DFT results

| Compound | System | Theory | Remark | Segregation energy at the most stable site, relative to a substitutional site in bulk NiAl (negative = favorable segregation) [eV] |
|---|---|---|---|---|
| substitutional Mg at the Al site of the Σ5 (310)[001] symmetric tilt grain boundary in CsCl-type NiAl | one solute per 0.78 nm² of boundary area | PBEsol | not checked against measurements | -0.36 |